First-principles data

* GeBiSbS4 (R3m): optB88-vdW density of states within about 0.2 eV of the Fermi energy 0.493 states/eV per atom